formula	symmetry	functional	remark	static εr
rhombohedral ZnSiN2	No. 160	DFT-PBE	doubtful	11.4